[r2SCAN meta-GGA] amorphous InGaZnO4 cooled from the melt at 270 K/ps, O atom (bonded to 2 Ga and 1 Zn; 2.28 Å from the defect) at an O vacancy (charge +2; the missing O was bonded to 1 In, 1 Ga and 1 Zn; nearest metals Ga at 1.7 Å, Zn at 2.4 Å, In at 2.9 Å, Zn at 3.1 Å and In at 3.6 Å) (remark: not checked against measurements; a learned potential made the glass; the structure isn't a minimum in HSE06; without the cell's charged background, about 0.2 eV higher per unit of positive charge; with the core hole its sign may differ): O 1s binding energy shift in the initial-state approximation, relative to the O mean in the pristine film = 0.23 eV, O 1s binding energy shift in the initial-state approximation, relative to the same atom without the defect = 0.11 eV